At the DFT-PBEsol level, InAlSb2 (P3m1) shows a lowest zone-center optical phonon frequency (negative if imaginary) of 35.24 cm^-1.
At the DFT-PBEsol level, MoSiC2 (P3m1) (+3% uniaxial strain along [0001]) shows a lowest zone-center optical phonon frequency (negative if imaginary) of 152.9 cm^-1.